First-principles data

At the r2SCAN ΔSCF on r2SCAN+rVV10 geometries level, a C atom (bonded to 3 H and C) of intact adsorbed BuNH2 on clean Ru(0001) (adsorption density 0.99 nm⁻²) (remark: not checked against measurements) shows a core-level C 1s binding-energy shift (relative to C bonded to 3 H and C in gaseous BuNH2, after adding the adsorbate-free surface's work function) of -0.93 eV, an initial-state part of the C 1s shift (relative to C bonded to 3 H and C in gaseous BuNH2, after adding the adsorbate-free surface's work function) of 1.21 eV and a final-state (screening) part of the C 1s shift (relative to C bonded to 3 H and C in gaseous BuNH2, after adding the adsorbate-free surface's work function) of -2.14 eV.
According to HSE06 ΔSCF on r2SCAN+rVV10 geometries, a C atom (in C3H8N; bonded to 2 H, N and C; one of 2 alike) of reacted Hf(NEtMe)4 (split into C6H16HfN2 (on O and Si) and 2 × C3H8N (on Si)) on dried a-SiO2 slab with a free OH coverage of 1.4 nm⁻² and strained Si exposed at the surface (adsorption density 0.69 nm⁻²) (remark: not checked against measurements; one small patch, and a learned potential made the glass; the surface is metastable, as it has a lower form; other products may be lower) has a carbon 1s core-electron binding energy shift (ΔCEBE) from C bonded to 2 H, N and C in gaseous tetrakis(ethylmethylamino)hafnium of 0.32 eV.
According to r2SCAN ΔSCF on r2SCAN+rVV10 geometries, a C atom (bonded to 3 H and C; one of 2 alike) of intact adsorbed 3-hexyne on Mo(110)-(2×1) with 0.5 ML of O in threefold hollow sites (adsorption density 0.89 nm⁻²) (remark: not checked against measurements; a bond of the surface opens) has a core-level C 1s binding-energy shift (relative to C bonded to 3 H and C in gaseous hexyne, after adding the adsorbate-free surface's work function) of -1.12 eV, an initial-state part of the C 1s shift (relative to C bonded to 3 H and C in gaseous hexyne, after adding the adsorbate-free surface's work function) of 0.62 eV and a final-state (screening) part of the C 1s shift (relative to C bonded to 3 H and C in gaseous hexyne, after adding the adsorbate-free surface's work function) of -1.74 eV.
At the PBEsol ΔSCF on r2SCAN+rVV10 geometries level, a C atom (in C2H5; bonded to 3 H and C) of reacted ZnEt2 (split into C2H5Zn (on N and Si) and C2H5 (on Si)) on bare β-Si3N4 (0001) surface (adsorption density 0.67 nm⁻²) (remark: not checked against measurements; the surface is metastable, as it has a lower form; other products may be lower) shows a core-level C 1s binding-energy shift (relative to C bonded to 3 H and C in gaseous ZnEt2) of -0.61 eV.